| Crystal | Symmetry | Functional | Remark | Enthalpy of formation [eV/atom] |
|---|---|---|---|---|
| Hf2ZrTaSe8 | P2/m | r2SCAN | doubtful: it includes the strain energy of another functional's geometry | -1.37 |